First-principles data

* Sr2Au3Ga (Fmmm, No. 69): r2SCAN average volume per atom 25 Å3/atom
* Ti5B2Se (I4/mcm, No. 140): r2SCAN worst-axis ρ_0λ 30.5 ×10⁻¹⁶ Ω m²
* CuIrS2 (C2/m, No. 12): r2SCAN calculated lowest direct bandgap 0.95 eV, calculated band gap with SOC 0.53 eV
* RhTi6N4 (Cmcm): r2SCAN shortest Ti–N distance 2.03 Å, shortest Rh–Ti distance 2.47 Å
* ZnCm6Si2S14 (P3, No. 143): r²SCAN shifted to the HSE06 gap n_∞ 2.60, ε_inf 6.77, n at 589 nm 2.76, birefringence Δn at long wavelengths 0.015, birefringence Δn at 589 nm 0.020, Abbe no. 13
* CaIn2F6 (C2/c): r2SCAN ΔE_f -3.0 eV/atom
* La2FePdN (P4/mmm, No. 123): r2SCAN total magnetic moment per atom 0.0 μB/atom
* SnO2 (I4/m): r2SCAN Sn 5s PDOS per atom integrated over occupied states 0.7, tin 5s band centre (filled states only, valence band top at zero) -6.09 eV, Sn 5p PDOS per atom integrated over occupied states 0.9, tin 5p band centre (filled states only, valence band top at zero) -3.36 eV, O 2p PDOS per atom integrated over occupied states 5.0, oxygen 2p band centre (filled states only, valence band top at zero) -1.99 eV
* SrRhOsO6 (P312): r2SCAN conduction-band effective mass 1.90 m_0
* Na3PuV2Se6 (C2/m, No. 12): r2SCAN Pu 6d PDOS per atom integrated over occupied states 2.4, Pu 5f PDOS per atom integrated over occupied states 5.2, plutonium 5f band centre (filled states only, valence band top at zero) -1.44 eV, V 3d PDOS per atom integrated over occupied states 3.7, vanadium 3d band centre (filled states only, valence band top at zero) -1.33 eV, Se 4p PDOS per atom integrated over occupied states 4.8
* Ba3Pd6Sb2As (P-3m1): r²SCAN+rVV10 average Bader charge of Ba 1.34 e, average Bader charge of Pd -0.47 e, average Bader charge of Sb -0.56 e, average Bader charge of As -0.04 e
* Rb3ScCr2S6 (C2/m, No. 12): r2SCAN sulfur 3p band centre (filled states only, valence band top at zero) -2.18 eV